Compound & System & Theory & Remark & Core-level C 1s binding-energy shift (relative to C bonded to 2 H and 2 C in gaseous SiMe3(NC4H8)) [eV] \\
\hline
amorphous SiO2 with 4.1 OH per nm² & C atom (in C7H18NSi, which has no bond to the surface; bonded to 2 H and 2 C; one of 2 alike) of reacted trimethyl(pyrrolidino)silane (turned into C7H18NSi (with H from the slab, with no bond to the surface)), coverage 0.69 per nm² & HSE06 ΔSCF on r2SCAN+rVV10 geometries & not checked against measurements; one small patch, and a learned potential made the glass; the surface is metastable, as it has a lower form; other products may be lower & 0.21 \\